DFT results

- Y2TaRuSi2 [No. 115]: r²SCAN EFG V_zz (Y) -3.12 ×10²¹ V/m², η_Q(Y) 0.08, EFG V_zz (Ta) 4.84 ×10²¹ V/m², η_Q(Ta) 0.00, abs(C_Q) for Ta 371 MHz, highest NQR transition frequency for Ta 79.5 MHz
- CaVF6 [No. 12]: r2SCAN+U EFG V_zz (Ca) -0.79 ×10²¹ V/m², η_Q(Ca) 0.14, abs(C_Q) for Ca 0.776 MHz, highest NQR transition frequency for Ca 0.166 MHz, EFG V_zz (V) 11.4 ×10²¹ V/m², η_Q(V) 0.10
- CsNS2O4F2 [P21/c]: r²SCAN EFG V_zz (Cs) -2.94 ×10²¹ V/m², η_Q(Cs) 0.69, abs(C_Q) for Cs 0.244 MHz, highest NQR transition frequency for Cs 0.050 MHz, EFG V_zz (N) 9.09 ×10²¹ V/m², η_Q(N) 0.59
- ScCoSi2 [No. 63]: r²SCAN EFG V_zz (Sc) -2.42 ×10²¹ V/m², η_Q(Sc) 0.61, abs(C_Q) for Sc 12.9 MHz, highest NQR transition frequency for Sc 2.66 MHz, EFG V_zz (Co) 4.50 ×10²¹ V/m², η_Q(Co) 0.80
- K3Tl3RuO8 [C2/m]: r²SCAN EFG V_zz (Ru) 6.24 ×10²¹ V/m², η_Q(Ru) 0.77, abs(C_Q) for Ru 69.4 MHz, highest NQR transition frequency for Ru 19.1 MHz
- Ba2Ag(PO4)2 [No. 12]: r²SCAN EFG V_zz (Ag) 5.65 ×10²¹ V/m², η_Q(Ag) 0.55, EFG V_zz (Ba) 6.89 ×10²¹ V/m², η_Q(Ba) 0.51, abs(C_Q) for Ba 39.3 MHz, highest NQR transition frequency for Ba 20.5 MHz
- MgRhAl5 [P4/mmm]: r²SCAN EFG V_zz (Mg) 0.21 ×10²¹ V/m², η_Q(Mg) 0.00, abs(C_Q) for Mg 1.01 MHz, highest NQR transition frequency for Mg 0.302 MHz, EFG V_zz (Rh) 2.95 ×10²¹ V/m², η_Q(Rh) 0.00
- Ti2WGa2 [No. 127]: r²SCAN EFG V_zz (Ga) -4.91 ×10²¹ V/m², η_Q(Ga) 0.84, abs(C_Q) for Ga 20.3 MHz, highest NQR transition frequency for Ga 11.3 MHz
- Rb3CaCe3Se8 [No. 166]: r2SCAN+rVV10 EFG V_zz (Rb) -4.19 ×10²¹ V/m², η_Q(Rb) 0.70, abs(C_Q) for Rb 13.5 MHz, highest NQR transition frequency for Rb 7.30 MHz, EFG V_zz (Ca) 0.90 ×10²¹ V/m², η_Q(Ca) 0.00
- YMg2Ni2 [I4/mmm]: r²SCAN EFG V_zz (Ni) -0.32 ×10²¹ V/m², η_Q(Ni) 0.00, abs(C_Q) for Ni 1.24 MHz, highest NQR transition frequency for Ni 0.620 MHz
- Ca2PdPt4Sn3 [P-4m2]: r²SCAN EFG V_zz (Ca) 3.10 ×10²¹ V/m², η_Q(Ca) 0.11, abs(C_Q) for Ca 3.05 MHz, highest NQR transition frequency for Ca 0.654 MHz, EFG V_zz (Pd) -3.78 ×10²¹ V/m², η_Q(Pd) 0.00
- K3BiS3 [No. 198]: r2SCAN+rVV10 EFG V_zz (Bi) -34.3 ×10²¹ V/m², η_Q(Bi) 0.00, abs(C_Q) for Bi 350 MHz, highest NQR transition frequency for Bi 58.3 MHz, EFG V_zz (S) 13.4 ×10²¹ V/m², η_Q(S) 0.16
- Ca2ScHfO6 [No. 14]: r²SCAN EFG V_zz (Ca) -2.19 ×10²¹ V/m², η_Q(Ca) 0.99, abs(C_Q) for Ca 2.17 MHz, highest NQR transition frequency for Ca 0.415 MHz, EFG V_zz (Sc) -0.99 ×10²¹ V/m², η_Q(Sc) 0.91
- TiPt12Zn3 [No. 123]: r²SCAN EFG V_zz (Ti) -0.29 ×10²¹ V/m², η_Q(Ti) 0.00, abs(C_Q) for Ti 1.74 MHz, highest NQR transition frequency for Ti 0.372 MHz
- Sr2FeF7 [P21/c]: r2SCAN+U EFG V_zz (Fe) -1.87 ×10²¹ V/m², η_Q(Fe) 0.43
- ScMgPd2 [No. 123]: r²SCAN EFG V_zz (Sc) 0.46 ×10²¹ V/m², η_Q(Sc) 0.00, abs(C_Q) for Sc 2.46 MHz, highest NQR transition frequency for Sc 0.528 MHz, EFG V_zz (Mg) 0.09 ×10²¹ V/m², η_Q(Mg) 0.00
- SrMgAg4In2 [R-3m]: r²SCAN EFG V_zz (Sr) -0.61 ×10²¹ V/m², η_Q(Sr) 0.00, abs(C_Q) for Sr 4.51 MHz, highest NQR transition frequency for Sr 0.752 MHz, EFG V_zz (Mg) 0.25 ×10²¹ V/m², η_Q(Mg) 0.00
- C7H20ClO2PSi2 [No. 2]: r2SCAN+rVV10 EFG V_zz (P) -7.14 ×10²¹ V/m², η_Q(P) 0.96, EFG V_zz (Cl) 24.6 ×10²¹ V/m², η_Q(Cl) 0.02, abs(C_Q) for Cl 48.7 MHz, highest NQR transition frequency for Cl 24.3 MHz
- Y12Cu5Bi [No. 71]: r²SCAN EFG V_zz (Bi) 9.07 ×10²¹ V/m², η_Q(Bi) 0.03, abs(C_Q) for Bi 92.5 MHz, highest NQR transition frequency for Bi 15.4 MHz
- NaTl2ScI6 [No. 146]: r2SCAN+rVV10 EFG V_zz (Na) 0.145 ×10²¹ V/m², η_Q(Na) 0.00, abs(C_Q) for Na 0.364 MHz, highest NQR transition frequency for Na 0.182 MHz, EFG V_zz (Sc) 0.169 ×10²¹ V/m², η_Q(Sc) 0.00
- CaAg2PdF6 [C2/m]: r²SCAN EFG V_zz (Ag) -8.71 ×10²¹ V/m², η_Q(Ag) 0.10, EFG V_zz (Ca) 4.16 ×10²¹ V/m², η_Q(Ca) 0.89, abs(C_Q) for Ca 4.11 MHz, highest NQR transition frequency for Ca 0.806 MHz
- RaFe2I8 [No. 2]: r2SCAN+U+rVV10 EFG V_zz (Ra) -4.17 ×10²¹ V/m², η_Q(Ra) 0.55, EFG V_zz (Fe) 0.48 ×10²¹ V/m², η_Q(Fe) 0.79
- CaY [No. 166]: r²SCAN EFG V_zz (Ca) -0.96 ×10²¹ V/m², η_Q(Ca) 0.00, abs(C_Q) for Ca 0.949 MHz, highest NQR transition frequency for Ca 0.203 MHz, EFG V_zz (Y) 2.02 ×10²¹ V/m², η_Q(Y) 0.00
- Hf2TaGe6 [C222]: r²SCAN EFG V_zz (Hf) 4.05 ×10²¹ V/m², η_Q(Hf) 0.72, abs(C_Q) for Hf 330 MHz, highest NQR transition frequency for Hf 66.9 MHz, EFG V_zz (Ta) -7.42 ×10²¹ V/m², η_Q(Ta) 0.07
- BaCa2Au2 [No. 139]: r²SCAN EFG V_zz (Ba) 3.40 ×10²¹ V/m², η_Q(Ba) 0.00, abs(C_Q) for Ba 19.4 MHz, highest NQR transition frequency for Ba 9.69 MHz, EFG V_zz (Ca) 0.26 ×10²¹ V/m², η_Q(Ca) 0.00
- Ca4Al6CrO16 [No. 82]: r²SCAN EFG V_zz (Ca) 3.63 ×10²¹ V/m², η_Q(Ca) 0.47, abs(C_Q) for Ca 3.58 MHz, highest NQR transition frequency for Ca 0.750 MHz, EFG V_zz (Cr) -0.68 ×10²¹ V/m², η_Q(Cr) 0.00
- YPd4Ga6 [No. 187]: r²SCAN EFG V_zz (Y) -4.17 ×10²¹ V/m², η_Q(Y) 0.00
- CaScNi10 [Pmmm]: r²SCAN EFG V_zz (Ca) 2.42 ×10²¹ V/m², η_Q(Ca) 0.05, abs(C_Q) for Ca 2.38 MHz, highest NQR transition frequency for Ca 0.511 MHz, EFG V_zz (Sc) 3.85 ×10²¹ V/m², η_Q(Sc) 0.08
- C9H6CrO3 (benzene chromium tricarbonyl) [No. 11]: r2SCAN+rVV10 EFG V_zz (Cr) 3.43 ×10²¹ V/m², η_Q(Cr) 0.06, abs(C_Q) for Cr 12.4 MHz, highest NQR transition frequency for Cr 6.22 MHz
- Cr2Zn9Ga3 [No. 164]: r²SCAN EFG V_zz (Cr) -0.24 ×10²¹ V/m², η_Q(Cr) 0.00, abs(C_Q) for Cr 0.887 MHz, highest NQR transition frequency for Cr 0.443 MHz, EFG V_zz (Ga) -9.57 ×10²¹ V/m², η_Q(Ga) 0.26
- HfVB4 [No. 191]: r²SCAN EFG V_zz (Hf) 12.5 ×10²¹ V/m², η_Q(Hf) 0.00, abs(C_Q) for Hf 1022 MHz, highest NQR transition frequency for Hf 219 MHz, EFG V_zz (V) -0.38 ×10²¹ V/m², η_Q(V) 0.00
- Hf3TaC4 [R-3m]: r²SCAN EFG V_zz (Ta) -6.30 ×10²¹ V/m², η_Q(Ta) 0.00, abs(C_Q) for Ta 483 MHz, highest NQR transition frequency for Ta 104 MHz